Calculations on hydrogen interstitial defect in a-In-Sn-O, In/Sn = 9/1 (153-atom sample no. 5, Fermi level at the conduction band minimum, against ½H2) with HISS (remark: a learned potential made the glass; not checked against measurements) yield a lowest defect formation energy over all sites, charge state +1 of -1.12 eV.
With HISS, we obtain for hydrogen interstitial defect in a-Sn-Zn-O, Sn/Zn = 1/1 (155-atom sample no. 2, Fermi level at the conduction band minimum, against ½H2) (remark: a learned potential made the glass; not checked against measurements) a lowest defect formation energy over all sites, charge state +1 of -0.99 eV.
With DD-PBE0, we obtain for interstitial H in amorphous In-Ga-Mg oxide (In:Ga:Mg = 1:1:1) (154-atom sample no. 5, Fermi level at the conduction band minimum, against ½H2) (remark: a learned potential made the glass; not checked against measurements) a lowest defect formation energy over all sites, charge state +1 of -0.72 eV, a ΔEf(q = -1) at the lowest-energy site, with q = -1 limited to the hydride of -0.04 eV and a formation energy of a hydroxyl with two nearby trapped electrons at the most stable site in charge state -1 of -0.69 eV.
Calculations on interstitial H in amorphous In-Ga-Sn oxide (In:Ga:Sn = 4:1:1) (155-atom sample no. 5, Fermi level at the conduction band minimum, against ½H2) with r²SCAN (remark: a learned potential made the glass; not checked against measurements) yield a lowest defect formation energy over all sites, charge state +1 of -1.76 eV and a ΔEf(q = -1) at the lowest-energy site, with q = -1 limited to the hydride of 1.51 eV.
With DD-PBE0, we obtain for hydrogen interstitial defect in a-Sn-Zn-O, Sn/Zn = 1/2 (mean over samples, Fermi level at the conduction band minimum, against ½H2) (remark: a learned potential made the glass; not checked against measurements) a lowest defect formation energy over all sites, charge state +1 of -0.74 eV and a ΔEf(q = -1) at the lowest-energy site, with q = -1 limited to the hydride of 0.10 eV.
Calculations on interstitial H in amorphous In-Si-Zn oxide (In:Si:Zn = 3:1:2) (145-atom sample no. 6, Fermi level at the conduction band minimum, against ½H2) with DD-PBE0 (remark: a learned potential made the glass; not checked against measurements; includes a lasting rearrangement of the glass) yield a formation energy of a hydroxyl with two nearby trapped electrons at the most stable site in charge state -1 of -0.72 eV.
With HSE06 (relaxed in HSE06), we obtain for hydrogen interstitial defect in a-In-Sn-O, In/Sn = 5/1 (155-atom sample no. 1, Fermi level at the conduction band minimum, against ½H2) (remark: a learned potential made the glass; not checked against measurements) a lowest defect formation energy over all sites, charge state +1 of -1.77 eV and a ΔEf(q = -1) at the lowest-energy site, with q = -1 limited to the hydride of 1.19 eV.
Calculations on interstitial H in amorphous In-Zn oxide (In:Zn = 1:3) (153-atom sample no. 3, Fermi level at the conduction band minimum, against ½H2) with HISS (remark: a learned potential made the glass; not checked against measurements; includes a lasting rearrangement of the glass) yield a formation energy of a hydroxyl with two nearby trapped electrons at the most stable site in charge state -1 of 0.37 eV.
Calculations on O-site vacancy in 1:2 In:Zn amorphous oxide (cation atomic ratio) (156-atom sample no. 5, Fermi level at the conduction band minimum, against ½O2) with r²SCAN (remark: a learned potential made the glass; not checked against measurements) yield a lowest defect formation energy over all sites, charge state +2 of 1.45 eV.
With HSE06, we obtain for interstitial H in non-crystalline SnO2 (mean over samples, Fermi level at the conduction band minimum, against ½H2) (remark: a learned potential made the glass; not checked against measurements) a lowest defect formation energy over all sites, charge state +1 of -1.87 eV and a ΔEf(q = -1) at the lowest-energy site, with q = -1 limited to the hydride of 0.71 eV.
With HSE06 (relaxed in HSE06), we obtain for H_i defect in amorphous In-Sn-Zn oxide, cation ratio In:Sn:Zn = 1:1:1 (150-atom sample no. 2, Fermi level at the conduction band minimum, against ½H2) (remark: a learned potential made the glass; not checked against measurements) a lowest defect formation energy over all sites, charge state +1 of -1.57 eV and a ΔEf(q = -1) at the lowest-energy site, with q = -1 limited to the hydride of 0.82 eV.
Calculations on interstitial H in amorphous In2O3 (in cells of 150 atoms) (150-atom sample no. 1, Fermi level at the conduction band minimum, against ½H2) with HISS (remark: a learned potential made the glass; not checked against measurements; includes a lasting rearrangement of the glass) yield a formation energy of a hydroxyl with two nearby trapped electrons at the most stable site in charge state -1 of -0.45 eV.
Calculations on interstitially incorporated H in amorphous In–Ga–Sn–Zn–O (atomic ratio In:Ga:Sn:Zn = 2:1:1:2) (mean over samples, Fermi level at the conduction band minimum, against ½H2) with HSE06 (relaxed in HSE06) (remark: a learned potential made the glass; not checked against measurements) yield a lowest defect formation energy over all sites, charge state +1 of -1.20 eV and a ΔEf(q = -1) at the lowest-energy site, with q = -1 limited to the hydride of 0.94 eV.